{"formula": "non-crystalline InGaZnO4", "case": "O atom (bonded to 2 In and 2 Zn; 3.35 Å from the defect) at interstitial H (charge -1; as a hydroxyl; nearest metals Ga at 2.4 Å, Ga at 2.4 Å, Zn at 2.6 Å, Zn at 3.1 Å and Zn at 3.1 Å)", "xc": "r2SCAN", "remark": "such values missed their lab check; a learned potential made the glass; metals trap two of the electrons, and in HSE06 such forms are almost never as stable as charge +1; includes a lasting rearrangement of the glass", "quadrupole coupling C_Q of ¹⁷O [MHz]": -3.68, "field-gradient asymmetry η": 0.82}
{"formula": "non-crystalline In–Ga–Zn oxide with [In]:[Ga]:[Zn] = 4:2:3", "case": "O atom (bonded to 1 Ga and 3 Zn; 3.37 Å from the defect) at an O vacancy (charge 0; the missing O was bonded to 3 In; nearest metals In at 1.5 Å, In at 2.1 Å, In at 2.5 Å, Zn at 2.8 Å and Zn at 3.3 Å)", "xc": "r2SCAN", "remark": "such values missed their lab check; a learned potential made the glass", "quadrupole coupling C_Q of ¹⁷O [MHz]": -3.90, "field-gradient asymmetry η": 0.57}
{"formula": "In-Zn-O in the amorphous phase (In:Zn at. ratio 5:1)", "case": "O atom (bonded to 4 In at 2.12 to 2.22 Å), melt-quench model no. 1, without defects", "xc": "r2SCAN with semicore states", "remark": "such values missed their lab check; a learned potential made the glass", "quadrupole coupling C_Q of ¹⁷O [MHz]": 0.75}
{"formula": "In-Ga-O in the amorphous phase (In:Ga at. ratio 1:1)", "case": "O atom (bonded to 3 Ga; 3.73 Å from the defect) at interstitial H (charge -1; as a hydroxyl; nearest metals Ga at 2.4 Å, Ga at 2.5 Å, In at 2.7 Å, In at 2.7 Å and Ga at 2.7 Å)", "xc": "LAK on r2SCAN geometries", "remark": "such values missed their lab check; a learned potential made the glass; metals trap two of the electrons, and in HSE06 such forms are almost never as stable as charge +1; includes a lasting rearrangement of the glass", "quadrupole coupling C_Q of ¹⁷O [MHz]": 5.15}